DFT results

At the harmonic transition-state theory on rev-vdW-DF2 level, the reaction Mo(N(CH3)2)2* → Mo(CH3NCH2)(N(CH3)2)* + H* on Si-terminated hexagonal MoSi2(10-11) (remark: this method missed its lab check on barriers; the barrier may be too low, as DFT didn't follow the whole path) shows a log10 of the rate constant of the forward reaction in s⁻¹ at 200 °C of 5.0, a log10 of the rate constant of the forward reaction in s⁻¹ at 300 °C of 6.4, a log10 of the rate constant of the forward reaction in s⁻¹ at 400 °C of 7.5 and a log10 of the reverse reaction rate per site in s⁻¹ at unit coverages and 300 °C of 5.2.
According to harmonic transition-state theory on r2SCAN+rVV10//rev-vdW-DF2, *NH2 + *O → *NH + *OH on the mixed Al/Ir-terminated IrAl(110) surface (remark: the same calculation in rev-vdW-DF2 missed its lab check on barriers) has a base-10 logarithm of the per-site forward rate constant in s⁻¹ at 200 °C and unit coverages of 4.0, a base-10 logarithm of the per-site forward rate constant in s⁻¹ at 300 °C and unit coverages of 5.6, a base-10 logarithm of the per-site forward rate constant in s⁻¹ at 400 °C and unit coverages of 6.7 and a log10 of the reverse reaction rate per site in s⁻¹ at unit coverages and 300 °C of 6.3.
According to harmonic transition-state theory on RPBE//rev-vdW-DF2, the reaction Ta(N(CH3)2)3N* → Ta(N(CH3)2)3* + N* on N-terminated ε-TaN(10-11) (remark: a lower path, on which other bonds change too, may exist) has a log10 of the rate constant of the forward reaction in s⁻¹ at 200 °C of -8.7, a log10 of the rate constant of the forward reaction in s⁻¹ at 300 °C of -5.0, a log10 of the rate constant of the forward reaction in s⁻¹ at 400 °C of -2.4 and a log10 of the reverse reaction rate per site in s⁻¹ at unit coverages and 300 °C of 3.0.
According to harmonic transition-state theory on rev-vdW-DF2, decomposition of adsorbed SiClCH3 to adsorbed CH3 and adsorbed SiCl on the Mo(110) surface (remark: this method missed its lab check on barriers) has a log10 of the rate constant of the forward reaction in s⁻¹ at 200 °C of 9.5, a log10 of the rate constant of the forward reaction in s⁻¹ at 300 °C of 10.0, a log10 of the rate constant of the forward reaction in s⁻¹ at 400 °C of 10.4 and a log10 of the reverse reaction rate per site in s⁻¹ at unit coverages and 300 °C of 2.6.
According to harmonic transition-state theory on RPBE//rev-vdW-DF2, the reaction NbF5* + SiH3* → NbF4* + SiH3F* on Si-terminated NbSi2(10-12) (remark: the saddle is only one stage's, and another may be higher; a lower path, on which other bonds change too, may exist; DFT didn't follow the whole path) has a base-10 logarithm of the per-site forward rate constant in s⁻¹ at 200 °C and unit coverages of 4.8, a base-10 logarithm of the per-site forward rate constant in s⁻¹ at 300 °C and unit coverages of 6.3, a base-10 logarithm of the per-site forward rate constant in s⁻¹ at 400 °C and unit coverages of 7.3 and a log10 of the reverse reaction rate per site in s⁻¹ at unit coverages and 300 °C of -3.9.
At the harmonic transition-state theory on optB88-vdW//rev-vdW-DF2 level, the reaction CCHCHCC* → CHCHCC* + C* on Al/Rh-terminated RhAl(110) (remark: the same calculation in rev-vdW-DF2 missed its lab check on barriers; the barrier may be too low, as DFT didn't follow the whole path) shows a log10 of the rate constant of the forward reaction in s⁻¹ at 200 °C of -8.1, a log10 of the rate constant of the forward reaction in s⁻¹ at 300 °C of -4.3, a log10 of the rate constant of the forward reaction in s⁻¹ at 400 °C of -1.7 and a log10 of the reverse reaction rate per site in s⁻¹ at unit coverages and 300 °C of 6.6.
At the harmonic transition-state theory on optB88-vdW//rev-vdW-DF2 level, Ti(CH3)Cl3* decomposition to Ti(CH3)Cl2* + Cl* on the Si termination of C49-TiSi2(021) in the a < c < b cell setting (remark: the same calculation in rev-vdW-DF2 missed its lab check on barriers; DFT didn't follow the whole path) shows a log10 of the rate constant of the forward reaction in s⁻¹ at 200 °C of 10.8, a log10 of the rate constant of the forward reaction in s⁻¹ at 300 °C of 11.0, a log10 of the rate constant of the forward reaction in s⁻¹ at 400 °C of 11.2 and a log₁₀ of the surface reaction probability per collision from the gas phase at 300 °C of -0.7.
At the harmonic transition-state theory on RPBE//rev-vdW-DF2 level, the reaction CH3NC(CH3)NCHO* → CH3NC(CH3)NCO* + H* on Cu(111) shows a log10 of the rate constant of the forward reaction in s⁻¹ at 200 °C of 1.3, a log10 of the rate constant of the forward reaction in s⁻¹ at 300 °C of 3.5, a log10 of the rate constant of the forward reaction in s⁻¹ at 400 °C of 5.1 and a log10 of the reverse reaction rate per site in s⁻¹ at unit coverages and 300 °C of 8.6.
According to harmonic transition-state theory on r2SCAN+rVV10//rev-vdW-DF2, Ru–Cl bond scission of RuCl* to Ru* + Cl* over Ru(0001) (remark: the same calculation in rev-vdW-DF2 missed its lab check on barriers) has a log10 of the rate constant of the forward reaction in s⁻¹ at 200 °C of 8.2, a log10 of the rate constant of the forward reaction in s⁻¹ at 300 °C of 8.9, a log10 of the rate constant of the forward reaction in s⁻¹ at 400 °C of 9.4 and a log10 of the reverse reaction rate per site in s⁻¹ at unit coverages and 300 °C of 7.9.
According to harmonic transition-state theory on RPBE//rev-vdW-DF2, the reaction Ti(NH2)I3* + H* → Ti(NH2)I2* + HI* on N/Ti-terminated TiN(100) (remark: only an estimate, as no saddle converged) has a base-10 logarithm of the per-site forward rate constant in s⁻¹ at 200 °C and unit coverages of -5.5, a base-10 logarithm of the per-site forward rate constant in s⁻¹ at 300 °C and unit coverages of -2.2, a base-10 logarithm of the per-site forward rate constant in s⁻¹ at 400 °C and unit coverages of 0.1 and a log10 of the reverse reaction rate per site in s⁻¹ at unit coverages and 300 °C of 11.0.
According to harmonic transition-state theory on RPBE//rev-vdW-DF2, the reaction Al(N(CH3)2)2* + TiBr4* → Al(N(CH3)2)2Br* + TiBr3* on Al-terminated Al3Ti(110) (remark: the program warned about an electronic state) has a base-10 logarithm of the per-site forward rate constant in s⁻¹ at 200 °C and unit coverages of 5.4, a base-10 logarithm of the per-site forward rate constant in s⁻¹ at 300 °C and unit coverages of 6.6, a base-10 logarithm of the per-site forward rate constant in s⁻¹ at 400 °C and unit coverages of 7.4 and a log10 of the reverse reaction rate per site in s⁻¹ at unit coverages and 300 °C of 6.4.
According to harmonic transition-state theory on rev-vdW-DF2, the reaction Ru(C6H6)(chd)* → Ru(chd)* + C6H6* on Ru/Si-terminated CsCl-type RuSi(110) (chd: 1,3-cyclohexadiene) (remark: this method missed its lab check on barriers; only an estimate, as no saddle converged) has a log10 of the rate constant of the forward reaction in s⁻¹ at 200 °C of -9.5, a log10 of the rate constant of the forward reaction in s⁻¹ at 300 °C of -5.6, a log10 of the rate constant of the forward reaction in s⁻¹ at 400 °C of -2.8, a log10 of the reverse reaction rate per site in s⁻¹ at unit coverages and 300 °C of -18.1 and a log₁₀ of the surface reaction probability per collision from the gas phase at 300 °C of -16.1.
At the harmonic transition-state theory on r2SCAN+rVV10//rev-vdW-DF2 level, the reaction CH3CHNHCH3* → CH3CNHCH3* + H* on Ni/Si-terminated NiSi(111) (remark: the same calculation in rev-vdW-DF2 missed its lab check on barriers; the barrier may be too low, as DFT didn't follow the whole path) shows a log10 of the rate constant of the forward reaction in s⁻¹ at 200 °C of 2.4, a log10 of the rate constant of the forward reaction in s⁻¹ at 300 °C of 4.5, a log10 of the rate constant of the forward reaction in s⁻¹ at 400 °C of 5.9 and a log10 of the reverse reaction rate per site in s⁻¹ at unit coverages and 300 °C of 1.5.
At the harmonic transition-state theory on rev-vdW-DF2 level, the reaction Ir(C2H4)2(acac)* + H* → Ir(C2H4)2* + Hacac* on Ir(111) (Hacac: acetylacetone (enol), acac: acetylacetonate) (remark: this method missed its lab check on barriers; only an estimate, as no saddle converged) shows a base-10 logarithm of the per-site forward rate constant in s⁻¹ at 200 °C and unit coverages of 10.7, a base-10 logarithm of the per-site forward rate constant in s⁻¹ at 300 °C and unit coverages of 11.3, a base-10 logarithm of the per-site forward rate constant in s⁻¹ at 400 °C and unit coverages of 11.7 and a log10 of the reverse reaction rate per site in s⁻¹ at unit coverages and 300 °C of 7.3.
At the harmonic transition-state theory on RPBE//rev-vdW-DF2 level, the reaction SiHCl2* → SiCl2* + H* on Si-terminated MnP-type RhSi(011) (axes b < a < c) shows a log10 of the rate constant of the forward reaction in s⁻¹ at 200 °C of 10.3, a log10 of the rate constant of the forward reaction in s⁻¹ at 300 °C of 10.9, a log10 of the rate constant of the forward reaction in s⁻¹ at 400 °C of 11.3 and a log10 of the reverse reaction rate per site in s⁻¹ at unit coverages and 300 °C of 9.0.
At the harmonic transition-state theory on r2SCAN+rVV10//rev-vdW-DF2 level, the reaction Ni(CH2CHCH2)(CH2CHCH)* → Ni(CH2CHCH2)* + CH2CHCH* on Si-terminated NiSi2(111) (remark: the same calculation in rev-vdW-DF2 missed its lab check on barriers) shows a log10 of the rate constant of the forward reaction in s⁻¹ at 200 °C of 11.0, a log10 of the rate constant of the forward reaction in s⁻¹ at 300 °C of 11.4, a log10 of the rate constant of the forward reaction in s⁻¹ at 400 °C of 11.6 and a log10 of the reverse reaction rate per site in s⁻¹ at unit coverages and 300 °C of 6.4.